Compound & Symmetry & Case & Functional & Remark & Result & measured \\
\hline
BiFeO$_2$S & P4mm, #99 & - & MACE-MPA-0 (machine-learned potential) & not the ground state & shear modulus (Hill average) 38.80 GPa; Young's modulus (Hill average) 104.5 GPa; elastic constant C11 181.3 GPa; elastic constant C12 91.51 GPa; elastic constant C13 80.46 GPa; elastic constant C33 159.2 GPa & - \\
SrAg$_2$Ga & R$\bar{3}$m, #166 & - & PET-OMat-S (machine-learned potential) & - & shear modulus (Hill average) 16.59 GPa; Young's modulus (Hill average) 43.94 GPa; elastic constant C11 87.13 GPa; elastic constant C12 43.59 GPa; elastic constant C13 18.79 GPa; elastic constant C33 56.20 GPa & - \\
bcc Fe & - & - & MACE-MPA-0 (machine-learned potential) & - & shear modulus (Hill average) 98.89 GPa; Young's modulus (Hill average) 255.5 GPa; elastic constant C11 292.3 GPa; elastic constant C12 160.6 GPa; elastic constant C44 129.8 GPa; Poisson's ratio (Hill average) 0.292 & shear modulus = 82 GPa (α, 293 K), Young's modulus = 197 GPa (298 K), C11 = 243.1 GPa (bcc), C12 = 140 GPa (α, 298 K), C44 = 118 GPa (single crystal, 300 K), Poisson's ratio = 0.28 (α, bcc) \\
Zn$_2$SiGeAs$_4$ & Pc, #7 & - & MACE-MPA-0 (machine-learned potential) & - & shear modulus (Hill average) 29.62 GPa; Young's modulus (Hill average) 77.80 GPa; Poisson's ratio (Hill average) 0.313; longitudinal speed of sound in a polycrystal 4.769 km/s; transverse speed of sound in a polycrystal 2.486 km/s; elastic Debye temperature 291.2 K & - \\
TaWO$_5$ & Amm2, #38 & - & PET-OMat-S (machine-learned potential) & - & shear modulus (Hill average) 74.49 GPa; Young's modulus (Hill average) 198.7 GPa; Poisson's ratio (Hill average) 0.334; longitudinal speed of sound in a polycrystal 6.345 km/s; transverse speed of sound in a polycrystal 3.168 km/s; elastic Debye temperature 436.8 K & - \\
Ga$_3$AlAs$_3$Sb & Cm, #8 & - & MACE-MPA-0 (machine-learned potential) & - & shear modulus (Hill average) 29.36 GPa; Young's modulus (Hill average) 75.54 GPa & - \\
Ir7GeSi & P3m1 & - & MACE-MPA-0 (machine-learned potential) & - & shear modulus (Hill average) 58.08 GPa; Young's modulus (Hill average) 162.3 GPa; elastic constant C11 428.4 GPa; elastic constant C12 317.4 GPa; elastic constant C13 207.1 GPa; elastic constant C33 249.7 GPa & - \\
B20 RuSi & - & - & PBEsol & - & shear modulus (Hill average) 111.4 GPa; Young's modulus (Hill average) 287.9 GPa; elastic constant C11 332.1 GPa; elastic constant C12 180.8 GPa; elastic constant C44 144.2 GPa & - \\
ordered ZnSe$_{0.5}$Te$_{0.5}$ & P2, #3 & - & SevenNet-l3i5 (machine-learned potential) & - & shear modulus (Hill average) 22.78 GPa; Young's modulus (Hill average) 60.18 GPa & - \\
ordered Ta$_{0.5}$Nb$_{0.5}$P & Cc, #9 & - & PET-MAD-S 1.6+D3(BJ) (machine-learned potential) & - & shear modulus (Hill average) 102.1 GPa; Young's modulus (Hill average) 255.6 GPa; highest zone-centre vibration of the computed cell 414.6 cm⁻¹; energy relative to the Pc order -1.333 meV/atom & - \\
LiAsSe$_2$ & C2/m, #12 & C2/m before relaxation & PBE+D3 & - & shear modulus (Hill average) 19.21 GPa; Young's modulus (Hill average) 46.80 GPa; Poisson's ratio (Hill average) 0.218; longitudinal speed of sound in a polycrystal 3.369 km/s; transverse speed of sound in a polycrystal 2.022 km/s; elastic Debye temperature 240.7 K & - \\
Ga$_6$Al$_2$P$_7$As & P3m1, #156 & - & GFN1-xTB (tight binding) & - & shear modulus (Hill average) 36.87 GPa; Young's modulus (Hill average) 93.64 GPa; elastic constant C11 121.5 GPa; elastic constant C12 47.07 GPa; elastic constant C13 32.28 GPa; elastic constant C33 143.8 GPa & - \\